Simulation summary

Formula	System	Method	Remark	Result
threefold-coordinated Si atom bonded to two Si and one O near the interface in HfO2 on Si(001) with a nitrided SiO2 interlayer	0.4 Å into the Si from interface 1, the upper (001) face of Si against SiO2, total charge 0, reaction: Si• + H2 → Si-H + H	LC-ωPBE	one path at one site in one model; the released atom ends up bonded, not free; the same calculation in HSE06 missed its lab check	forward barrier 0.82 eV
an O vacancy near the interface of SiO2 on Si(001) (model 2)	0.3 Å into the amorphous SiO2 from interface 1, total charge +1, reaction: among the atoms of Si-H-Si, a step that breaks Si-H and forms Si-Si and O-H	HISS	one path at one site in one model; a more direct path may be much lower; not checked against measurements	forward barrier 2.84 eV; reverse barrier 1.78 eV
SiO2 on Si0.75Ge0.25(001) with the in-plane lattice parameter of the Si0.75Ge0.25 fixed to that of Si	Si dangling bond (backed by two Si and one Ge, a centre of the Pb family) near the interface, 0.9 Å into the Si0.75Ge0.25 from interface 1, total charge +1, reaction: Si-H + H in a bond of the channel → bare Si + H2	HISS	one path at one site in one model; the reactants have a lower arrangement; the same calculation in HSE06 missed its lab check	forward barrier 1.03 eV; reaction energy (final less initial state) 0.41 eV
N dangling bond bonded to two Si, close to the interface of Si3N4 on polar GaN faces	5.2 Å into the amorphous Si3N4 from interface 1, the Ga face, (0001), of GaN against Si3N4, total charge 0, reaction: N• + H2 → N-H + H	r²SCAN+rVV10	one path at one site in one model; not checked against measurements	forward barrier 0.60 eV; reverse barrier 0.73 eV; reaction energy (final less initial state) -0.13 eV
an O vacancy near the interface of amorphous SiO2 on amorphous InGaZnO4	5.5 Å into the amorphous SiO2 from interface 1, total charge 0, reaction: Si-Si + H2 → Si-H + H-Si	HISS	one path at one site in one model; may include a change elsewhere in the stack; not checked against measurements	forward barrier 2.43 eV; reverse barrier 2.93 eV; reaction energy (final less initial state) -0.49 eV